Computed values

- Cd2Zn4S2Te3Se (Cm): PET-MAD-S 1.6 (machine-learned potential) bulk modulus 52 GPa
- hexagonal TiCu$_3$Al$_2$ (P6$_3$/mmc): PET-OMAD-S (machine-learned potential) bulk modulus 125 GPa